We ran r²SCAN+rVV10 on TlSn2Se3 (space group Immm) and found that its calculated band-gap energy is 0.00 eV. When Pt(CH5N)2(C5H6ON3)2·4H2O (space group P-1) is calculated with HSE06, the calculated band-gap energy is 3.61 eV. We ran B3LYP on CuPN2 (space group I-42d) and found that its calculated band-gap energy is 3.93 eV. We ran r²SCAN on rhombohedral Bi (space group R-3m) (no spin) and found that its calculated band-gap energy is 0.00 eV. As measured, Bi (R-3m) has a smallest direct gap of 0.01 eV (semimetal, gap at L point, approximate). We ran r²SCAN+rVV10 on orthorhombic Sc3AlC3 (space group Pmma) and found that its calculated band-gap energy is 0.00 eV. We ran r²SCAN on tetragonal Li10Mg4O9 (space group P4_2/nmc) and found that its calculated band-gap energy is 4.67 eV. We ran HSEsol on tetragonal ordered Mg0.25Hg0.5Cd0.25S (space group I-42m) and found that its calculated band-gap energy is 1.64 eV. When triclinic ordered Hf0.25Zr0.75O2 (space group P-1) is calculated with r²SCAN, the calculated band-gap energy is 4.21 eV.